First-principles data

Within PBEsol on HSE06 bands with spin–orbit coupling, SrSe₃ [P4̄2₁m] is found to have an electron mobility (directional average, 300 K) of 30.18 cm2/V·s, an electron mobility perpendicular to the c axis at 300 K of 36.12 cm2/V·s and a μ_e,∥c (300 K) of 18.29 cm2/V·s.

SnSi₂Ge₃ [I4̄m2] was studied in PBEsol on HSE06 bands with spin–orbit coupling, where its electron mobility (directional average, 300 K) equals 542.4 cm2/V·s, its electron mobility perpendicular to the c axis at 300 K equals 805.5 cm2/V·s, its μ_e,∥c (300 K) equals 16.25 cm2/V·s, its electron mobility along the stress direction at 300 K equals 16.25 cm2/V·s, its average electron mobility perpendicular to the stress at 300 K equals 805.5 cm2/V·s and its Tr(μ_h)/3 at T = 300 K equals 4086 cm2/V·s.

Within PBEsol on HSE06 bands with spin–orbit coupling, magnesium germanium phosphide [P4̄m2] (-0.5% uniaxial strain along [100]) is found to have an electron mobility (directional average, 300 K) of 1008 cm2/V·s, an electron mobility along the stress direction at 300 K of 698.2 cm2/V·s, an average electron mobility perpendicular to the stress at 300 K of 1163 cm2/V·s, a Tr(μ_h)/3 at T = 300 K of 71.56 cm2/V·s, a hole mobility along the stress direction at 300 K of 154.6 cm2/V·s and a mean transverse hole mobility μ_h (⊥ loading axis, T = 300 K) of 30.04 cm2/V·s.

Ga₃BP₄ [P4̄m2] was studied in PBEsol on HSE06 bands with spin–orbit coupling, where its electron mobility (directional average, 300 K) equals 186.6 cm2/V·s, its electron mobility perpendicular to the c axis at 300 K equals 279.7 cm2/V·s, its μ_e,∥c (300 K) equals 0.501 cm2/V·s, its Tr(μ_h)/3 at T = 300 K equals 491.6 cm2/V·s, its basal-plane μ_p at 300 K equals 491.6 cm2/V·s and its 300 K hole mobility along the crystallographic c axis equals 491.5 cm2/V·s.

Within PBEsol on HSE06 bands with spin–orbit coupling, In₂AlP₂As [P3m1] (+1% biaxial strain in the (0001) plane) is found to have an electron mobility (directional average, 300 K) of 3175 cm2/V·s, an electron mobility at 300 K averaged over directions in the strained plane of 3304 cm2/V·s, an electron mobility perpendicular to the strained plane at 300 K of 2916 cm2/V·s, a Tr(μ_h)/3 at T = 300 K of 147.2 cm2/V·s, a mean mobility of holes parallel to the strained plane at 300 K of 108.2 cm2/V·s and a μ_p normal to the strained plane at 300 K of 225.1 cm2/V·s.

B2CSe [I-42d] was studied in PBEsol on HSE06 bands with spin–orbit coupling, where its electron mobility (directional average, 300 K) equals 564.8 cm2/V·s, its electron mobility perpendicular to the c axis at 300 K equals 815.6 cm2/V·s, its μ_e,∥c (300 K) equals 63.16 cm2/V·s, its Tr(μ_h)/3 at T = 300 K equals 902.8 cm2/V·s, its basal-plane μ_p at 300 K equals 889.3 cm2/V·s and its 300 K hole mobility along the crystallographic c axis equals 929.8 cm2/V·s.

SnSi₃ [P4̄m2] was studied in PBEsol on HSE06 bands with spin–orbit coupling (remark: doubtful), where its electron mobility (directional average, 300 K) equals 1864 cm2/V·s, its electron mobility perpendicular to the c axis at 300 K equals 1294 cm2/V·s, its μ_e,∥c (300 K) equals 3003 cm2/V·s, its electron mobility along the stress direction at 300 K equals 1294 cm2/V·s, its average electron mobility perpendicular to the stress at 300 K equals 2149 cm2/V·s and its Tr(μ_h)/3 at T = 300 K equals 3378 cm2/V·s.

indium monoxide [I4/mmm] was studied in PBEsol on HSE06 bands with spin–orbit coupling, where its electron mobility (directional average, 300 K) equals 711.9 cm2/V·s, its electron mobility perpendicular to the c axis at 300 K equals 483.0 cm2/V·s, its μ_e,∥c (300 K) equals 1170 cm2/V·s, its Tr(μ_h)/3 at T = 300 K equals 83.75 cm2/V·s, its basal-plane μ_p at 300 K equals 8.464 cm2/V·s and its 300 K hole mobility along the crystallographic c axis equals 234.3 cm2/V·s.